DFT results

At the DFT-HSE06 level, an YScSi(001) slab (space group I4/mmm) (d_slab = 7.6 Å) (remark: doubtful: it includes the strain energy of another functional's geometry) shows a specific surface energy of 1.00 J/m². According to DFT-r2SCAN, Zn substituting for Cu in Ba2RhCu2 (space group R-3m) (1 in 14) has a substitutional energy of -0.36 eV. At the PET-OMAD-S+D3(BJ) (machine-learned potential) level, Sn2BiSbSe4S (space group Cm) shows an enthalpy of formation of -0.36 eV per atom. At the AM05 level, Cd substituting for Sb (site 2 of 3) in Ba2Rh3PdSb4 (space group C222) (1 in 12) (remark: doubtful: it includes the strain energy of another functional's geometry) shows a substitutional energy of 1.14 eV. According to DFT-PBEsol, Ge substituting for P (next to 1 Ga and 3 In) in InGa2P3 (space group Pmn21) (1 in 12) has a computed maximum bandgap in the neighbourhood of the Fermi energy of 0.364 eV and a computed HOMO-LUMO gap of 0.000 eV. At the DFT (LDA) level, the (11-20) surface of Sc2SiSe (space group R-3m) (7.6 Å film) shows a computed bandgap energy of 0.00 eV. At the HSE12s level, the (11-20) surface of HfZrCSb (space group P-3m1) (6.8 Å film) (remark: doubtful: it includes the strain energy of another functional's geometry) shows a specific surface energy of 1.83 J/m². At the DFT-r2SCAN level, the (10-10) surface of Pd2Te3 (space group P-3m1) (10.6 Å film) shows an avg. NN distance rNN of 2.693 Å, a distance between the top and bottom atomic planes of the slab of 9.525 Å and a shortest interatomic contact of 2.662 Å. At the HSEsol level, a 2D sheet of AlAsSiS (space group P3m1) (2L) shows a computed minimum direct energy gap of 2.440 eV and a direction-averaged hole mass mh (harmonic mean) of 0.178 mₑ. At the DFT-HSE06 level, a CdSn4Se5(100) slab (space group I4/m) (d_slab = 14.0 Å) shows an E_vac − E_CBM of 3.70 eV. At the AM05 level, BaCaAu2 (space group P4/mmm) shows a D(E) averaged from about 0.2 eV below to about 0.2 eV above EF of 0.662 states/eV per atom and a Fermi-surface average of vF of 5.209 10⁵ m/s. According to PBEsol+DMFT, a LaRuFeP2(100) slab (space group I-4m2) (d_slab = 5.9 Å) has a maximum long-time d-shell magnetic moment in the paramagnetic phase of 0.594 Bohr magnetons, a largest unscreened (instantaneous) d-shell local moment of 1.805 Bohr magnetons and a m*/m_band of 1.388. According to DFT-HSE06, the (110) surface of HfAu5 (space group C2/m) (14.4 Å film) (remark: doubtful: it includes the strain energy of another functional's geometry) has a specific surface energy of 1.28 J/m². According to PBEsol+U, the (010) surface of BeZnTe2 (space group Pna21) (16.5 Å film) has a computed minimum direct energy gap of 2.295 eV. At the rMS-RPBEl level, a neutral zinc monovacancy (8-fold site) in Sr2Zn6Sn3 (space group P31m) (supercell of 33 atoms) shows a D(E) averaged from about 0.4 eV below to about 0.4 eV above EF of 0.314 states/eV per atom. At the DFT-HSE06 level, a neutral tellurium interstitial in Hg2Zn5Te7 (space group R3m) (42-atom simulation cell, with respect to the elemental phases) (remark: doubtful: it includes the strain energy of another functional's geometry) shows a defect formation energy of 2.27 eV.